Calculated properties

Task: estimate the DFT (r2SCAN) result for ScNiSi in #129 (remark: the magnetic order is undecided).
Answer: largest atom-resolved magnetic moment 0.54 μ_B, spontaneous magnetization 0.17 T, modulus of the electron spin polarization P(EF) 15 % and E(lowest non-FM order) − E(FM) 2 meV per magnetic atom

Task: estimate the DFT (r2SCAN) result for OsIrZn2 in #194.
Answer: largest atom-resolved magnetic moment 0.68 μ_B, spontaneous magnetization 0.00 T, modulus of the electron spin polarization P(EF) 0.0 % and E(lowest non-FM order) − E(FM) -12 meV per magnetic atom

Task: estimate the DFT (r2SCAN) result for Cs3MoO3 in C2/m.
Answer: largest atom-resolved magnetic moment 0.49 μ_B, spontaneous magnetization 0.00 T and E(lowest non-FM order) − E(FM) -83 meV per magnetic atom

Q: What does r2SCAN+U give for lithium iron(III) oxide (LiFeO2) in #12?
A: The largest atom-resolved magnetic moment is 3.87 μ_B, the spontaneous magnetization is 0.00 T and the E(lowest non-FM order) − E(FM) is -133 meV per magnetic atom.
When LiFeO2 (tetragonal, I41/amd) is measured, the ordered moment is 4.5 μB (for Fe, 77 K).

Task: estimate the DFT (r2SCAN) result for GdReO4Cl2 in #12 (remark: the magnetic order is undecided).
Answer: largest atom-resolved magnetic moment 6.88 μ_B, spontaneous magnetization 0.43 T and E(lowest non-FM order) − E(FM) 0.0 meV per magnetic atom

Task: estimate the DFT (r2SCAN) result for LuFeGa5 in #123.
Answer: largest atom-resolved magnetic moment 2.02 μ_B, spontaneous magnetization 0.00 T, modulus of the electron spin polarization P(EF) 0.0 % and E(lowest non-FM order) − E(FM) -212 meV per magnetic atom

Q: What does r2SCAN+U give for MnTi2O4 in #63?
A: The largest atom-resolved magnetic moment is 4.26 μ_B, the spontaneous magnetization is 0.00 T and the E(lowest non-FM order) − E(FM) is -35 meV per magnetic atom.

Q: What does DFT (r2SCAN) give for MnFeO(PO4) in #15?
A: The largest atom-resolved magnetic moment is 3.94 μ_B, the spontaneous magnetization is 0.00 T, the modulus of the electron spin polarization P(EF) is 100 % and the E(lowest non-FM order) − E(FM) is -85 meV per magnetic atom.